DFT results

Calculations on [Ce(H2O)9]⁴⁺(aq) (tricapped trigonal prismatic, singlet) with ωB97M-V/SMD//B3LYP-D4 with no outer waters yield a smallest Ce–O(water) Wiberg bond index (WBI) of 0.44 and a maximum Ce–OH₂ Wiberg bond index of 0.47.